a learned potential, on a structure that it relaxed and DFT didn't predicts that B2 HfCo (partner: MgO(001), face: (0 0 1)) has a work of adhesion to MgO(001) by a learned potential, on a structure that it relaxed and DFT didn't of 2.00 J/m² and a wetting ratio with MgO(001) by a learned potential, on a structure that it relaxed and DFT didn't of 0.37.

r²SCAN+rVV10 predicts that the TiSi(110)/TiO$_2$(101) (I4$_1$/amd) interface (remark: this method failed a lab check: work of separation) has a work of separation of 1.11 J/m².

r²SCAN+rVV10 with HSE06 band edges gives CrSBr(001)/ZnGa$_2$O$_4$(110) a valence offset (film less substrate) of 1.45 eV and a conduction offset (film less substrate) of -1.23 eV.

DFT (r2SCAN) predicts that triclinic Sn$_5$O$_2$(PO$_4$)$_2$ (space group P$\bar{1}$) has a shear modulus of 12 GPa and a Young's modulus of 30 GPa.

r²SCAN+rVV10 gives the Zr$_2$Se(100)/AlB2-type YSi$_2$(11$\bar{2}$0) interface a work of separation of 1.57 J/m², a shortest distance across of 2.61 Å and a contact potential of 0.147 eV.

r²SCAN+rVV10 gives Ir(111)/Ta$_2$O$_5$(111) (B-type pentoxide type) (remark: this method failed a lab check: a work of adhesion's change between two substrates) a work of separation of 1.32 J/m², a work of adhesion (at most twice the metal's surface energy) of 1.32 J/m² and a contact angle of 123 degrees.

r²SCAN+rVV10 gives Fd-3m Si(111) on Pa-3 MgSe2(100) a work of separation of 1.43 J/m², a shortest distance across of 2.27 Å and an interface dipole of 0.689 eV.

r²SCAN with HSE06 band edges predicts that the HfGe$_2$/BeTe(001) interface (remark: this method failed a lab check: a barrier's change between two contacts on one III–V crystal; this method failed a lab check: a barrier's change between two nitrides or other such compounds on Si or Ge) has an electron barrier of 1.34 eV and a hole barrier of 1.07 eV.